Within PET-OMat-S (machine-learned potential), Cu$_{9}$Au$_{2}$PtNi$_{3}$ in Cm, no. 8 is found to have a Voigt–Reuss–Hill shear modulus of 53.09 GPa, a Young's modulus (Voigt–Reuss–Hill average) of 143.2 GPa, a polycrystalline Poisson's ratio ν (Hill average) of 0.348, a polycrystalline longitudinal sound velocity of 4.462 km/s, an isotropic aggregate V$_{S}$ of 2.154 km/s and a θ$_{D}$ from elastic constants of 307.1 K.

Mn6FeCo5 in Immm was studied in MACE-MPA-0 (machine-learned potential), where its Voigt–Reuss–Hill shear modulus equals 98.86 GPa, its Young's modulus (Voigt–Reuss–Hill average) equals 248.3 GPa, its polycrystalline Poisson's ratio ν (Hill average) equals 0.256, its polycrystalline longitudinal sound velocity equals 6.150 km/s, its isotropic aggregate V$_{S}$ equals 3.523 km/s and its θ$_{D}$ from elastic constants equals 511.6 K.

MgSr$_{2}$BaTe$_{4}$ in Imma, no. 74 was studied in SevenNet-l3i5 (machine-learned potential), where its Voigt–Reuss–Hill shear modulus equals 13.85 GPa, its Young's modulus (Voigt–Reuss–Hill average) equals 36.40 GPa, its highest Gamma-point phonon wavenumber of the calculated cell equals 155.5 cm⁻¹, its E$_{rel}$ (reference: P2/m ordering, 46% unlike pairs) equals 0.021 meV per atom, its polycrystalline Poisson's ratio ν (Hill average) equals 0.315 and its polycrystalline longitudinal sound velocity equals 3.287 km/s.

Ni$_{2}$SrO$_{6}$ in P$\bar{3}$1m, no. 162 was studied in r2SCAN meta-GGA, where its Voigt–Reuss–Hill shear modulus equals 38.26 GPa, its Young's modulus (Voigt–Reuss–Hill average) equals 103.2 GPa, its c$_{11}$ equals 188.4 GPa, its c$_{12}$ equals 108.0 GPa, its c$_{13}$ equals 77.82 GPa and its c$_{33}$ equals 141.3 GPa.